DFT results

Crystal	Space group	System	Functional	Remark	Result	experimental value
L10 TiGa	P4/mmm	-	PET-OMat-S (machine-learned potential)	-	volume 15.8 Å³/atom	-
monoclinic AuCsLi$_{2}$S$_{2}$	C2/m	-	PBE	-	hole conductivity effective mass (directional harmonic mean) 1.631 m0	-
Au3AgIn	P3m1	-	PBE	-	lattice parameter a 4.614 Å; c lattice constant 5.736 Å; calculated density 12.78 g/cm³; mean distance to the closest neighbouring atom 2.784 Å; shortest interatomic distance 2.761 Å	-
alpha-OSn	-	ultrathin sheet, 2-layer	PBE+D3(BJ)	-	mean distance to the closest neighbouring atom 2.246 Å; thickness t measured between outermost atomic centres 7.176 Å; average interlayer distance d 4.822 Å	-
Zn5Se4Te	I-4m2	(100) surface, 4.1 Å film	HSEsol	-	theoretical VBM–CBM gap 2.92 eV	-
tetragonal AgAl$_{4}$Ni$_{2}$Ru	P4/mmm	neutral missing Ni atom ($\mathrm{v_{Ni}}$) (site 1 of 2), 32 atoms per supercell, pure elements as reference	MACE-MPA-0 (machine-learned potential)	-	ΔE$_{f}$ 1.23 eV	-
monoclinic GeN$_{4}$Si$_{2}$	Pm	-	PBE0	-	theoretical max. energy gap near E$_{F}$ 6.105 eV; theoretical HOMO-LUMO energy gap ΔE$_{HL}$ 6.105 eV	-
rhombohedral Cu$_{3}$InO$_{2}$(0001)	R-3m	9.8 Å thick	PBE	-	surface energy per unit area 0.10 J/m2	-
monoclinic Ag$_{5}$CuSn$_{2}$	Pm	-	MACE-MPA-0 (machine-learned potential)	-	enthalpy of formation 0.01 eV atom⁻¹	-
Sb2Te3	Pnma	-	LDA	-	hole conductivity effective mass (directional harmonic mean) 1.085 m0	Sb2Te3 (R-3m): hole mass = 0.34 m_e (300 K)
GeS	R3m	Bi substituting for Ge, under -3% of biaxial strain in the (0001) plane, 1 in 16	PBEsol	doubtful: it relaxed to a cell whose proportions differ from the given one's by over 8%	substitution energy 0.56 eV	-
BeCdSSe	R3m	(11-20) surface, 7.7 Å film	TPSS	-	electron affinity χ 3.55 eV	-